DFT results

r2SCAN, calibrated predicts that YMgSn2 (space group No. 121) (element: Sn) has a ¹¹⁹Sn isomer shift of 2.05 mm/s.